First-principles data

Compound	Symmetry	Case	Method	Remark	Result
copper germanide (Cu<sub>7</sub>Ge)	No. 187	(10-10)-oriented surface	r²SCAN	-	γ<sub>surf</sub> 1.28 J/m^2
titanium iron cobalt antimonide (Ti<sub>2</sub>FeCoSb<sub>2</sub>)	No. 160	(10-14)-oriented surface	r²SCAN	-	γ<sub>surf</sub> 1.77 J/m^2
gallium aluminum phosphide (Ga<sub>2</sub>AlP<sub>3</sub>)	No. 119	(116)-oriented surface	r²SCAN	-	γ<sub>surf</sub> 0.96 J/m^2
La<sub>4</sub>Sb<sub>3</sub>Te	No. 139	-	r2SCAN+rVV10	-	ΔE<sub>f</sub> -1.64 eV/atom
hafnium titanium carbide (Hf<sub>2</sub>TiC<sub>3</sub>)	No. 164	He interstitial	r²SCAN	-	change in total magnetic moment of the cell on adding one He atom 0.00 μ_B
CdSnGeAsP (01-2) surface	No. 1	-	r2SCAN+rVV10	-	γ<sub>surf</sub> 0.65 J/m^2
BaGa<sub>2</sub>O<sub>3</sub>S	No. 44	-	r²SCAN	-	ΔE<sub>f</sub> -2.19 eV/atom
Ba-Zn compound Ba<sub>4</sub>Zn	No. 139	-	r2SCAN+rVV10	-	largest site-resolved magnetic moment 0.13 μ_B; spontaneous magnetization 0.00 T; absolute value of the spin polarization at E<sub>F</sub> 0.00 %; magnetic energy difference ΔE = E<sub>other</sub> − E<sub>FM</sub> (lowest-energy other order) -8 meV per magnetic atom
Li<sub>4</sub>Rh<sub>8</sub>SbTe<sub>3</sub>	No. 221	-	r2SCAN+rVV10	-	largest site-resolved magnetic moment 0.41 μ_B; spontaneous magnetization 0.17 T; absolute value of the spin polarization at E<sub>F</sub> 26 %; magnetic energy difference ΔE = E<sub>other</sub> − E<sub>FM</sub> (lowest-energy other order) 14 meV per magnetic atom
SrZn(SO3)2	P21/c	-	r²SCAN	-	crystal density 3.32 g cm⁻³; energy above the lowest-energy combination of other phases 161 meV atom⁻¹; cohesive energy per atom 4.48 eV/atom
strontium yttrium copper oxide (Sr<sub>2</sub>YCu<sub>3</sub>O<sub>7</sub>)	No. 47	-	r2SCAN+rVV10	-	elongation of the Wulff shape 1.04; equilibrium crystal shape (ECS) flatness 1.225; proportion of the equilibrium particle surface occupied by the dominant facet type 29 %; Wulff-averaged surface energy 1.21 J/m^2; formation energy of a 5 nm nanoparticle -2.020 eV/atom; equilibrium morphology sphericity 0.94
Ti2V2C3	R-3m	-	r2SCAN+rVV10	-	crystal density 5.32 g cm⁻³; energy above the lowest-energy combination of other phases 12 meV atom⁻¹; cohesive energy per atom 6.94 eV/atom; density of states at the Fermi level 0.26 per eV per atom
bismuth scandium sulfide (BiSc<sub>3</sub>S<sub>6</sub>)	No. 15	-	HSE	-	calculated minimum vertical gap between the valence and conduction bands 2.71 eV
lithium titanium nitride (Li<sub>2</sub>TiN<sub>2</sub>)	No. 164	-	r²SCAN	-	net magnetic moment μ 0.00 μB per atom
HgCdTeS	No. 160	Zn interstitial	a hydrogen-like model (on r2SCAN+rVV10's band mass)	a hydrogen-like estimate	donor depth below E<sub>c</sub> 0.01 eV; ionisation energy of the defect's deepest level with respect to the closer band edge 0.03 eV
Heusler MgNi<sub>2</sub>In	-	-	revTPSS	-	V/N 14.1 Å³ per atom
Zr-Pd-Hg compound Zr<sub>2</sub>Pd<sub>9</sub>Hg	No. 123	-	r²SCAN	-	crystal density 11.53 g cm⁻³; energy above the lowest-energy combination of other phases -11 meV atom⁻¹; cohesive energy per atom 4.72 eV/atom; density of states at the Fermi level 0.27 per eV per atom
strontium lanthanum aluminum oxide (SrLaAl<sub>3</sub>O<sub>7</sub>)	No. 35	-	r2SCAN+rVV10	-	B<sub>0</sub> 122 GPa
wurtzite-derived Zn<sub>3</sub>MoN<sub>4</sub>	-	neutral vacancy on the Zn sublattice, Zn-rich	r²SCAN	-	E<sub>f</sub> 4.79 eV
barium zirconium sulfide (Ba<sub>2</sub>Zr<sub>3</sub>S<sub>8</sub>)	No. 12	-	HSE	-	calculated minimum vertical gap between the valence and conduction bands 2.55 eV; calculated band gap with SOC 2.39 eV
hafnium diarsenide (HfAs<sub>2</sub>)	No. 62	H interstitial	r²SCAN	-	interstitial hydrogen binding energy -1.14 eV; volume occupied by a single inserted H atom 6.6 Å³; change in total magnetic moment of the cell on adding one H atom 0.00 μ_B
Cu<sub>2</sub>Al<sub>2</sub>Se<sub>3</sub>S	No. 5	O interstitial	the study of a defect (r2SCAN, against HSE06's band edges)	-	defect formation energy for a midgap Fermi level, minimized over the allowed atomic chemical potentials 1.93 eV; interstitial formation energy at mid-gap (elemental reference) -1.86 eV
Ca<sub>2</sub>GeN<sub>2</sub>	No. 135	-	r²SCAN	-	shear modulus 60 GPa; elastic modulus (E) 146 GPa
InGa2AlO6	P-1	-	r²SCAN	-	clamped-ion permittivity ε<sub>∞</sub> computed with the r2SCAN functional 3.63